compound  system  functional  remark  barrier height ΔE‡ [eV]  overall energy barrier including desorption (largest rise from any state to a subsequent one) [eV]
hydroxylated monoclinic HfO<sub>2</sub>(-111) surface bearing 2.3 terminal OH and 2.3 bridging OH per nm²  reaction O-H* + O-Si(SiCl3)Cl2* → (O)2Si(SiCl3)Cl* + HCl (later ligand exchange; following O-H* + Si2Cl6 → O-Si(SiCl3)Cl2* + HCl; the grafted Si is bonded to one OH of the surface; SiCl3 = trichlorosilyl), in-plane supercell area of 1.31 nm²  HSE06-D3(BJ)//r2SCAN+rVV10  r2SCAN+rVV10 missed its lab check on barriers; a surface group had already gained or lost an atom, unlike in the equation; the saddle covers only part of the step; the starting fragment isn't quite the equation's  0.70  1.34